Calculated properties

ferroelectric orthorhombic hafnia, Sc_{Hf}-C_{O} complex, in its lowest form at each charge
functional: HSE06
remark: the supercell may bias an open shell's anisotropy; not checked against measurements
formation enthalpy change ΔH_f of the defect (q = +2, E_F = E_VBM) at -1.5% hydrostatic volumetric strain: 93 meV
formation enthalpy change ΔH_f of the defect (q = +2, E_F = E_VBM) at +1.5% hydrostatic volumetric strain: -107 meV
E_form(ε_biax = -2%) − E_form(ε_biax = 0), (001) plane, q = +2, E_F = E_V: 216 meV
E_form(ε_biax = +2%) − E_form(ε_biax = 0), (001) plane, q = +2, E_F = E_V: -262 meV
formation energy relative to the unstrained crystal at -1% strain under [100] uniaxial stress, charge +2, Fermi energy at the valence band edge: 20 meV
formation energy relative to the unstrained crystal at +1% strain under [100] uniaxial stress, charge +2, Fermi energy at the valence band edge: -24 meV